Computed values

tetragonal Fe6PtPd5 (No. 123), -1.6% axial strain in the [100] direction by MACE-MPA-0 (machine-learned potential) => energy relative to the unstrained structure 2.758 meV per atom, applied uniaxial stress (σ > 0 for tension) -4.031 GPa
trigonal SiC (No. 156) by GGA-PBE (remark: doubtful: it includes the strain energy of another functional's geometry) => formation energy -0.27 eV per atom; vs measured: SiC (phase not stated): formation enthalpy -15 kcal/mol, or -0.325 eV/atom (298 K)
WMoSSe3 (P3m1), +1.6% uniaxial strain along [11-20] by PBE+D3(BJ) => mean atomic volume 19.4 Å^3/atom
tetragonal NaLaTi2O6 (No. 121), +2.4% biaxial (100) strain at constant perpendicular cell length by GGA-PBE => calculated minimum direct band gap 1.957 eV